* bare Al(111), band of the symmetric Al-Mo stretch of Mo bonded to four Al, two Cl and O (mixed with the motion of the slab's own bonds; Mo-Cl stretch of Cl bonded to Mo; one mode per cell) at the reacting site after the step MoO2Cl2 → MoOCl2* + O*, 1.1 nm² cell: rev-vdW-DF2 (remark: not checked against measurements; the product may have lower forms; less sure, as it couples to atoms that were held) infrared intensity per cell for polarization perpendicular to the surface 0.6 km/mol
* SiH3Cl adsorbed on Ni/Si-terminated NiSi(111) precovered with 2.6 PF3 per nm², 1.16 nm² cell: RPBE//rev-vdW-DF2 (remark: the same calculation in rev-vdW-DF2 missed its lab check on clean surfaces; an adsorbed state may be short-lived) adsorbate binding energy (negative = attractive) 0.46 eV, adsorption energy penalty vs. the clean surface (positive = weaker binding) 0.28 eV
* CH<sub>2</sub>NCH<sub>2</sub>* → CH<sub>2</sub>NCH* + H* on η2-CuAl(001) (Al/Cu-terminated, axis convention b < c < a): harmonic transition-state theory on rev-vdW-DF2 (remark: this method missed its lab check on barriers; only an estimate, as no saddle converged) base-10 logarithm of the forward reaction rate constant in s⁻¹ at 200 °C 4.1, base-10 logarithm of the forward reaction rate constant in s⁻¹ at 300 °C 5.7, base-10 logarithm of the forward reaction rate constant in s⁻¹ at 400 °C 6.8, log10(k<sub>rev</sub>/s⁻¹) at 300 °C, per site at unit coverages 9.1
* Si (elemental silicon) (space group Fd-3m, #227), Ga_i at the 30° Shockley partial, Burgers vector 1/6⟨112⟩, line along ⟨110⟩, glide plane (111), core structure: glide set, with its core atoms paired along the line, one defect per 15.4 Å of line: HSE06 on r2SCAN geometries (remark: the same calculation in r2SCAN missed its lab check) segregation energy to the dislocation for charge state +1, sign chosen so that positive means attraction 1.60 eV